Simulation summary

Cu (Fm-3m), cleavage along a (100) plane doped with S at Cu sites, 3.92 S per nm² or 1 per 4 primitive cells of the plane, neutral cell, cut between atomic planes 1.79 Å apart, with S on the relaxed surface after cleaving by DFT (r2SCAN) → work function φ (of the face with S) 4.44 eV
monoclinic ZrO2, manganese-on-zirconium substitution, charge +1, spin 2, about C1 symmetry, nucleus: Zr with 7 O at 2.04 to 2.28 Å, 3.14 Å from the atom with the most spin by hybrid DFT (HSE06) (remark: hardly checked against measurements for such a metal; the isotropic part lacks core polarization) → ⁹¹Zr anisotropic hyperfine coupling constant b (A∥ = a + 2b) -0.50 MHz
Cl_O in low-density a-InGaZnO4 (4.75 g/cm³), at an O site originally bonded to Ga at 1.82 Å, In at 2.06 Å, In at 2.11 Å by HISS (remark: a learned potential made the glass; not checked against measurements; one site in one model; a lower form of another sort isn't counted) → Fermi level, counted upwards from the conduction band minimum, at which the ion takes two electrons and parts into a neutral O vacancy and a distant ion (charge +1) -0.52 eV
reaction AlH3(N(CH3)3)* → AlH3* + N(CH3)3* on Al-terminated Al3Ti(110) precovered with 7.1 CH3 per nm², 1.4 nm² cell by harmonic transition-state theory on r2SCAN+rVV10//rev-vdW-DF2 (remark: the same calculation in rev-vdW-DF2 missed its lab check on clean surfaces' barriers; the layer has a lower arrangement that the search missed; the search may have missed a lower arrangement of the layer; the layer is metastable; may be too fast, as any rise to the separated fragments isn't counted) → log10(reaction probability per collision from the gas) at 300 °C, site blocking by the layer ignored 0.0
amorphous Ti38B25N37 with one Ti atom replaced by Ga, mean over sites by DFT (r2SCAN) (remark: not checked against measurements; a learned potential made the glass; some hops end in hardly any well; sites were chosen for an easy hop of the host's atom) → Em (hop into adjacent Ti vacancy) 0.58 eV, vacancy-hop activation energy relative to Ti self-diffusion (migration barrier difference minus binding energy) -0.73 eV
the reaction CHNH* → HCN* + H* on Al/Cu-terminated θ-CuAl2(101) by rev-vdW-DF2 (remark: this method missed its lab check) → energy barrier for the surface reaction from the adsorbed initial state 1.32 eV
aqueous Si-N acid hydrolysis of Si(NH2)(OH)2-NH2 (SiN cluster model) with H3O⁺, 3 further explicit waters, etchant at 1 mol/L, a second alternative to the lowest path found, associative path by ωB97M-V/SMD//B3LYP-D4 (remark: this method missed its lab check; ωB97M-V's Si-N barriers are far below those from measured etch rates) → largest free energy barrier at 25 °C measured from the reactants or any preceding minimum 29.2 kJ/mol
bare Mo(110), band of the antisymmetric C-H stretch of CH3 bonded to three Mo (one mode per cell) at the reacting site after the step GaMe3 → GaMe2* + Me*, 1.1 nm² cell by r2SCAN+rVV10 (remark: not checked against measurements; the product may have lower forms) → per-cell infrared absorption intensity for light polarized normal to the surface 0.0 km/mol
reaction Co(iPr-dad)* → Co* + iPr-dad* on Co/Si-terminated CoSi2(110), iPr-dad: 1,4-diisopropyl-1,4-diazabutadiene by RPBE//rev-vdW-DF2 (remark: no saddle was found on the path) → E_max(proposed path) − E(adsorbed reactant) 0.26 eV
O vacancy in a-SnO2, Fermi level at the conduction band minimum, against ½O2 by DFT (r2SCAN) (remark: a learned potential made the glass; not checked against measurements; some of its traps are shallow in r2SCAN, and may ionise in a larger cell; at some sites another trap is over 1 eV lower) → standard deviation of the formation energy over sites, charge state 0 1.01 eV
Pt substituting for one Ti atom 0.2 Å below the (100) surface of TiN by RPBE on rescaled rev-vdW-DF2 geometries (remark: the same calculation in rev-vdW-DF2 missed its lab check on pure metals) → energy to replace one titanium atom with platinum using the elemental solids as reservoirs 5.07 eV, E_seg (vs. equivalent site 4.2 Å deep, negative when this site is preferred) -2.07 eV
the gas-phase dissociative electron attachment e⁻ + BBr3(NHMe2) → BBr3⁻ + HNMe2 by r2SCAN-D4//ωB97X-D3(BJ) (remark: not checked against measurements) → Eth (thermochemical, 0 K) 0.34 eV